RbNaTa2O6 (space group P4/mmm) | DFT (r2SCAN) | average volume per atom 12.7 Å³ per atom
tetragonal ordered MgSn<sub>0.5</sub>Ge<sub>0.5</sub>P<sub>2</sub> (space group I-4, tetragonal) | DFT (r2SCAN) | principal EFG component V<sub>zz</sub> at the Sn site -0.21 ×10²¹ V/m² | quadrupole asymmetry parameter for tin 0.00 | principal EFG component V<sub>zz</sub> at the Ge site 0.50 ×10²¹ V/m² | quadrupole asymmetry parameter for germanium 0.00 | magnitude of the Ge quadrupole coupling constant 2.37 MHz | position of the highest-frequency peak in the germanium NQR spectrum 0.396 MHz
tetragonal WMnRh<sub>2</sub> (space group P4/mmm, tetragonal) | DFT (r2SCAN) | W-projected spin moment magnitude from a calculation with spin-orbit coupling 0.67 Bohr magnetons | Mn-projected spin moment magnitude from a calculation with spin-orbit coupling 3.36 Bohr magnetons | net spin moment μ<sub>S</sub> from a spin-orbit calculation 2.64 μB per formula unit
triclinic KRuCl<sub>4</sub> (space group P-1, triclinic) | r2SCAN+rVV10 | principal EFG component V<sub>zz</sub> at the K site 1.11 ×10²¹ V/m² | quadrupole asymmetry parameter for potassium 0.99 | magnitude of the K quadrupole coupling constant 1.62 MHz | position of the highest-frequency peak in the potassium NQR spectrum 0.932 MHz | principal EFG component V<sub>zz</sub> at the Ru site -17.9 ×10²¹ V/m² | quadrupole asymmetry parameter for ruthenium 0.08
CsUNb₂O₈ (space group #164) | r2SCAN+U | U-projected spin moment magnitude from a calculation with spin-orbit coupling 0.83 Bohr magnetons | net spin moment μ<sub>S</sub> from a spin-orbit calculation 0.94 μB per formula unit
tetragonal TiTaN<sub>2</sub> (space group P4/mmm, tetragonal) | DFT (r2SCAN) | Ti 3d orbital occupancy per atom 2.6 | Ti 3d-band center vs. E<sub>F</sub> (occupied states) -3.75 eV | Ta 5d orbital occupancy per atom 3.2 | Ta 5d-band center vs. E<sub>F</sub> (occupied states) -5.10 eV | N 2p orbital occupancy per atom 4.2 | N 2p-band center vs. E<sub>F</sub> (occupied states) -6.39 eV
trigonal RbNaCdSe<sub>2</sub> (space group P3m1, trigonal) | r2SCAN+rVV10 shifted to the HSE06 gap | n(E ⊥ c) at 589 nm 2.36 | c-axis refractive index at 589 nm 2.42
La3Co2Sn7 (space group Cmmm) | DFT (r2SCAN) | C<sub>abs</sub>/V of a small sphere in water (400–700 nm) 14 μm²/μm³ | C<sub>abs</sub>/V of a small sphere in water (700–1350 nm) 5.1 μm²/μm³